formula, symmetry, method, result
Sc6Ru5, Immm, DFT (r2SCAN), calculated band-gap energy 0.00 eV
La9Al3O2, P-3m1, DFT (r2SCAN), formation energy -1.04 eV atom⁻¹
Tl3Pu2TiS6, C2/m, DFT (r2SCAN), effective mass of electrons at an angle of 8° to [10−1] 3.8 m₀; electron m* (∥ b) 8.1 m₀; electron effective mass along [101] 8.6 m₀
Ca2Pd3Ge, R-3m, DFT (r2SCAN), Ca-3d N(EF) per eV per Ca atom 0.18; Pd-4d N(EF) per eV per Pd atom 0.13; Ge-4s N(EF) per eV per Ge atom 0.074; Ge-4p N(EF) per eV per Ge atom 0.24
YCo2Al3, Cmcm, DFT (r2SCAN), average QTAIM atomic volume of Y 16.2 Å^3; average QTAIM atomic volume of Co 23.6 Å^3; average QTAIM atomic volume of Al 10.4 Å^3
Ba2GeSi, Amm2, DFT (r2SCAN), "ωp 1.67 eV; RMS Fermi velocity 3.74 ×10⁵ m/s; interconnect figure of merit ρλ 76.4 ×10⁻¹⁶ Ω m²; ωp,min 0.97 eV; ωp,max 2.34 eV; electrical resistivity times electron mean free path (ρ·λ) for transport along the best axis 44.0 ×10⁻¹⁶ Ω m²"
SrAuSn, C2/m, DFT (r2SCAN), CIELAB lightness L* 78; CIELAB red-green coordinate a* -3; CIE b* 2; C*ab 4
SrCaZn2Si2, P-3m1, DFT (r2SCAN), average volume per atom 22.4 A^3/atom
KCdScCl6, P-31c, r2SCAN+rVV10, Cl quadrupolar coupling magnitude 12.0 MHz; highest pure quadrupole resonance frequency of chlorine 6.24 MHz
CuTh2(PO4)3, C2/c, DFT (r2SCAN), C11 171 GPa; C12 81.3 GPa; C13 57.6 GPa; C22 237 GPa; C23 99.6 GPa; C33 175 GPa
BiB2O4(OH), P31, DFT (r2SCAN), density of states effective mass for electrons 3.0 m₀; effective DOS Nc (T = 300 K) 1.3e+20 cm⁻³; energy separation between the two lowest conduction bands 0.19 eV; hole eff. mass 2.4 m₀; hole density-of-states effective mass 5.9 m₀; VB effective density of states at 300 K 3.6e+20 cm⁻³
Ba2Mo2F11, P3_2, r2SCAN+U, net spin moment 0.33 μB/atom